Computed values

Formula	Symmetry	Case	Method	Result
monoclinic C<sub>6</sub>H<sub>4</sub>ClNO	P2<sub>1</sub>, #4	-	r²SCAN+D4	computed smallest direct gap 0.907 eV
rhombohedral Sn<sub>2</sub>Ca<sub>3</sub>GeF<sub>18</sub>	R32, #155	same cell size and shape as Sr<sub>3</sub>Sn<sub>2</sub>GeF<sub>18</sub>	GGA-PBEsol	onset of strong absorption (10 per μm) 6.231 eV; reflectance at 589 nm 3.388 %; refractive index at 589 nm 1.451; extinction coefficient at 589 nm 0.000; refractive index at 193 nm 1.698; extinction coefficient at 193 nm 0.241
β-MnB	-	+1.5% biaxial strain parallel to (010), zero out-of-plane strain	r²SCAN	density of states within about 0.2 eV of the Fermi level 0.241 states/eV per atom; spin polarisation near the Fermi level -25.85 %; largest spin moment on one atom 2.340 μB; energy relative to the unstrained cell 6.623 meV/atom; mean in-plane stress, positive in tension 8.418 GPa
HgMg2Te3	Imm2	-	GGA-PBEsol	lowest optical phonon at the zone centre (negative if imaginary) 30.01 cm⁻¹